Computed values

PBE0-D3(BJ) predicts that the gas-phase reaction Rh2Cl2(CO)4 → Rh2Cl2(CO)3 + CO (remark: not checked against measurements) has a reaction enthalpy at 298 K of 218.6 kJ/mol and a reaction entropy at 298 K and 1 bar of 166 J/(mol K). CCSD(T)//PBE0-D3(BJ) predicts that the gas-phase reaction Ru(acac)2(CO)2 + NH3 → Ru(NH2)(acac)(CO)2 + Hacac (acac: acetylacetonato) (remark: not checked against measurements) has a reaction enthalpy at 298 K of 141.4 kJ/mol. optB88-vdW//PBE0-D3(BJ) gives the gas-phase reaction Ni(CH2CHCH2)2 → Ni(CH2CHCH2) + CH2CHCH2 (remark: not checked against measurements) a reaction enthalpy at 298 K of 346.8 kJ/mol. r²SCAN-D4//PBE0-D3(BJ) gives the gas-phase reaction NbEt5 + H2O → NbEt4(OH) + C2H6 (remark: not checked against measurements) a reaction enthalpy at 298 K of -170.4 kJ/mol. r²SCAN-D4//ωB97X-D3(BJ) (ωB97X-V for some structures) predicts that the gas-phase reaction MoO2Br2 + Si(NH2)4 → MoO(OSi(NH2)3)(NH2)Br2 (second reactant: a molecular model of an amino group; surface modeled: silicon nitride) (remark: not checked against measurements; the new group bends back onto the metal, which a surface may not allow) has a reaction enthalpy at 298 K of -64.1 kJ/mol. PBE0-D3(BJ)//ωB97X-D3(BJ) predicts that the homogeneous gas reaction BBr3 + CH3 → BBr2 + CH3Br (abstraction route) has a reaction enthalpy at 298 K of 116.6 kJ/mol. rev-vdW-DF2//PBE0-D3(BJ) predicts that the gas-phase reaction ZnI2 → ZnI + I has a reaction enthalpy at 298 K of 289.0 kJ/mol. ωB97M(2)//PBE0-D3(BJ) predicts that the gas-phase reaction Cd(NMe2)2 → CdH(NMe2) + MeN=CH2 (remark: not checked against measurements) has a reaction enthalpy at 298 K of 61.9 kJ/mol. PW6B95-D3(BJ)//ωB97X-D3(BJ) gives Ir(CH2CHCH2)(CO)3 + SiH2Cl2 → Ir(CH2CHCH2)(SiH2Cl)Cl(CO)3 (gas phase, oxidative addition) (remark: the same calculation in ωB97M-V missed its lab check on transition metals' reaction enthalpies) a reaction enthalpy at 298 K of 21.6 kJ/mol. ωB97M(2)//PBE0-D3(BJ) gives the gas-phase reaction CH3CH2OH → C2H4 + H2O (remark: not checked against measurements) a reaction enthalpy at 298 K of 52.5 kJ/mol. r²SCAN+rVV10//PBE0-D3(BJ) gives the gas-phase reaction CH3C(NH)NH2 → NH2CNH + CH3 (remark: not checked against measurements) a reaction enthalpy at 298 K of 347.3 kJ/mol. ωB97M-V//ωB97X-D3(BJ) gives gas-phase ligand exchange between ScCl3 and Al(CH3)3 to form Sc(CH3)Cl2 and Al(CH3)2Cl (remark: not checked against measurements) a reaction enthalpy at 298 K of 41.3 kJ/mol, a Gibbs energy of reaction at 100 °C and 1 bar of 31.3 kJ/mol, a Gibbs energy of reaction at 200 °C and 1 bar of 28.5 kJ/mol, a Gibbs energy of reaction at 300 °C and 1 bar of 25.7 kJ/mol and a Gibbs energy of reaction at 400 °C and 1 bar of 22.9 kJ/mol. PBE0-D3(BJ) gives the gas-phase reaction Ti(NMe2)3(OtBu) → Ti(NMe2)3(OH) + Me2C=CH2 (remark: not checked against measurements) a reaction enthalpy at 298 K of 81.1 kJ/mol and a reaction entropy at 298 K and 1 bar of 188 J/(mol K). r²SCAN-D4//PBE0-D3(BJ) gives the gas-phase reaction TiCl3(NHtBu) → TiCl3(NH2) + Me2C=CH2 (remark: not checked against measurements) a reaction enthalpy at 298 K of 82.1 kJ/mol. RPBE//PBE0-D3(BJ) predicts that the gas-phase reaction Al(CH3CH(CH3)O)(C2H5)2 → Al(C2H5)2 + CH3CH(CH3)O (remark: not checked against measurements) has a reaction enthalpy at 298 K of 421.0 kJ/mol. ωB97M(2)//PBE0-D3(BJ) predicts that the gas-phase reaction VOCl3 + NH3 → VOCl2(NH2) + HCl (remark: not checked against measurements) has a reaction enthalpy at 298 K of 30.4 kJ/mol. ωB97M-V//ωB97X-D3(BJ) predicts that the gas-phase abstraction Ru(C6H6)(chd) + NH2 → Ru(cyclo[CH2CHCHCHCHCH])(C6H6) + NH3 (chd: 1,3-cyclohexadiene) (remark: this method missed its lab check on transition metals' reaction enthalpies) has a reaction enthalpy at 298 K of -94.2 kJ/mol, a Gibbs energy of reaction at 100 °C and 1 bar of -95.7 kJ/mol, a Gibbs energy of reaction at 200 °C and 1 bar of -96.1 kJ/mol, a Gibbs energy of reaction at 300 °C and 1 bar of -96.6 kJ/mol and a Gibbs energy of reaction at 400 °C and 1 bar of -97.1 kJ/mol. CCSD(T)//PBE0-D3(BJ) predicts that the gas-phase reaction Pt(CH3)3Cp → Pt(CH3)Cp + C2H6 (remark: not checked against measurements; a ground state's spin is unsure) has a reaction enthalpy at 298 K of 96.8 kJ/mol. ωB97M(2)//PBE0-D3(BJ) gives the gas-phase reaction Mn(EtCp)2 + NH3 → Mn(EtCp)(NH2) + EtCpH (remark: not checked against measurements; the functionals disagree widely; far from the other functionals; a ground state's spin is unsure) a reaction enthalpy at 298 K of 194.1 kJ/mol. rev-vdW-DF2//PBE0-D3(BJ) gives the gas-phase reaction AlH2(CH2CHCH2) → AlH2 + CH2CHCH2 (remark: not checked against measurements) a reaction enthalpy at 298 K of 276.2 kJ/mol. PBE0-D3(BJ)//ωB97X-D3(BJ) predicts that the gas-phase ligand exchange Ti(CH3)2Cp2 + AlH3 → TiH(CH3)Cp2 + AlH2(CH3) (remark: not checked against measurements) has a reaction enthalpy at 298 K of -36.6 kJ/mol. ωB97M(2)//PBE0-D3(BJ) predicts that the gas-phase reaction Ti(NMe2)3(OEt) → TiH(NMe2)3 + MeCHO (remark: not checked against measurements) has a reaction enthalpy at 298 K of 224.0 kJ/mol. CCSD(T)//ωB97X-D3(BJ) gives the addition reaction WO2Cl2 + SiH4 → W(SiH3O)(OH)Cl2 in the gas phase (remark: not checked against measurements; strong spin-orbit coupling is left out) a reaction enthalpy at 298 K of 52.0 kJ/mol. PBE0-D3(BJ) predicts that the gas-phase reaction Sn(Me-amd)2 + H2O → Sn(OH)(Me-amd) + HMe-amd (Me-amd: N,N'-dimethylacetamidinato) (remark: not checked against measurements) has a reaction enthalpy at 298 K of 12.8 kJ/mol and a reaction entropy at 298 K and 1 bar of 32 J/(mol K).